Simulation summary

Q: What does DFT-PBE give for the (010) surface of orthorhombic PtSi (space group Pnma) (7.3 Å film)?
A: The DOS near E_F (about ±0.2 eV) is 0.400 states/eV per atom.